Simulation summary

According to PBE0-D3(BJ) on r2SCAN+rVV10 geometries, the reaction Al-O + NH3 → Al-NH2 + H-O of one molecule with one Al-O bond in amorphous Al3O3N (at one 1.77 Å bond picked as typical, with the attacked Al bonded to 3 O and 1 N, and the leaving O to 3 Al at angles of 112° and 114° to the bond) (remark: a learned potential made the glass; the attacked bond doesn't fully break) has a theoretical band gap Eg of the simulation cell (Γ point, product) of 5.52 eV.
According to r2SCAN-D4//ωB97X-D3(BJ), the gas-phase dissociation VCpF → VF + Cp (remark: not checked against measurements) has a BDE at 0 K of 4.48 eV.
According to r2SCAN, an added nitrogen atom in amorphous Ru72B28 (arithmetic mean over the sampled cells, lowest-energy position) (remark: a most stable site has a host atom moved to another place, and a lower one may have been missed; a learned potential made the glass) has a shortest N–host distance of 1.96 Å and a coordination of N of 5.
According to HSE06 (partly with r2SCAN force constants) + T-matrix and Boltzmann transport, strontium incorporated on the gallium sublattice in β-Ga2O3 (octahedrally coordinated Ga site, q = -1, defect density 1e20 cm⁻³, without phonon-carrier scattering) (remark: the same calculation in r2SCAN missed its lab check on dopants that give free carriers; the defect's scattering is probably a little low) has a mode-averaged phonon-defect scattering rate at ν = 1.5 THz of 4.8 ns⁻¹, a mode-averaged phonon-defect scattering rate at ν = 2 THz of 61 ns⁻¹, a mode-averaged phonon-defect scattering rate at ν = 3 THz of 72 ns⁻¹, a mode-averaged phonon-defect scattering rate at ν = 4 THz of 93 ns⁻¹ and a mode-averaged phonon-defect scattering rate at ν = 6 THz of 74 ns⁻¹.
At the PBE0-D3(BJ)/SMD//B3LYP-D4 with no outer waters level, the aqueous equilibrium [Fe(C2H3O2)2(H2O)4]⁺ + C2H3O2⁻ ⇌ [Fe(C2H3O2)3(H2O)3] + H2O (ligand, in any protonation state: acetate) (remark: the same calculation in ωB97M-V/SMD missed its lab check; the method's mean absolute error on like measurements is 10.0 log units) shows a base-10 logarithm of the binding constant K at 25 °C of 10.2.
At the r2SCAN+rVV10 level, the reaction Te (adatom) + Si (top layer) → Te (top layer) + Si (adatom) (incorporation of an adatom) on clean Si(001)-2×1, strained by +3.0% in its plane (2.51 nm² cell) (remark: not checked against measurements; includes a rearrangement of the surface) shows an incorporation energy ΔE (exothermic negative) of 0.50 eV.
According to HISS, an O vacancy near the interface of amorphous Al2O3 on amorphous SiO2 (6.1 Å into the amorphous SiO2 from interface 1, total charge 0, reaction: among the atoms of Si-Si + H2O, a step that breaks O-H and forms Si-H) (remark: one path at one site in one model; a more direct path may be much lower; may include a change elsewhere in the stack; the top is that of the reactants' approach, before the bond breaks; the bond breaks after this top; not checked against measurements) has an apparent activation energy relative to the separated neutral site and gas-phase H2O of -0.38 eV.
According to optB88-vdW//rev-vdW-DF2, Al(CH2CHCH2)(C2H5)(ads) → Al(CH2CHCH2)(ads) + C2H5(ads) on Ni2Al3(10-11) with Al termination (remark: the same calculation in rev-vdW-DF2 missed its lab check; the saddle has no imaginary mode on a rigid slab; the barrier may be too low, as DFT didn't follow the whole path) has a forward activation barrier from the adsorbed reactant of 0.83 eV.
At the r2SCAN level, a Ga atom (bonded to 4 O; 3.18 Å from the defect) at an O vacancy (charge 0; the missing O was bonded to 1 In and 2 Ga; nearest metals In at 1.6 Å, Ga at 1.7 Å, Ga at 2.4 Å, Ga at 3.2 Å and Ga at 3.7 Å) in amorphous oxide of In and Ga in the atomic ratio 1:2 (remark: such values missed their lab check; a learned potential made the glass) shows a ⁷¹Ga C_Q of -10.9 MHz and an asymmetry ηQ of the quadrupole coupling tensor of 0.38.
At the LAK with a full core hole on r2SCAN geometries level, an O atom (neighbours In at 2.01 Å (which has 5 O), In at 2.09 Å (6 O), In at 2.11 Å (6 O)) in low-density a-InGaZnO4 (ρ = 4.75 g/cm³) (no defects, quench #6, broadening = 1 eV, energy calibrated to expt. ZnO peak) (remark: not checked against measurements; a learned potential made the glass) shows a cross section at the 1st of 2 maxima in the O K-edge NEXAFS spectrum of 1.09 Mb and an O K-edge absorption cross section at the 2nd of 2 peaks of 0.60 Mb.
According to rev-vdW-DF2, the band of the antisymmetric deformation of CH3 bonded to N (mixed with the umbrella of CH3 bonded to N; the higher in wavenumber of 2 such; 2 modes per cell) at the reacting site before the step NMe2* + H* → HNMe2 (earlier: HNMe2 dissociates at a bond to H) on bare Ru(0001) (1.0 nm² cell) (remark: not checked against measurements) has an infrared intensity I⊥ (per cell, field perpendicular to the surface plane) of 3.2 km/mol.
At the r2SCAN ΔSCF on r2SCAN+rVV10 geometries level, a surface Cu atom (bonded to H and 9 Cu; 0.1 Å above the adsorbate-free surface's top heavy atom; one of 3 alike) beside the adsorbed product of the step BH3 → BH2* + H* on clean (111) surface of copper (surface coverage 1.14 nm⁻²) (remark: its lab check passed, but had no case like this; the product may have lower forms) shows a BE(Cu 2p3/2) relative to the Fermi edge with single-line experimental calibration of 932.68 eV, a Cu 2p3/2 binding energy shift relative to the substrate peak of -0.12 eV, an initial-state component of the Cu 2p3/2 binding energy shift with respect to the substrate line of -0.16 eV and a screening component of the substrate-referenced copper 2p3/2 binding-energy shift of 0.04 eV.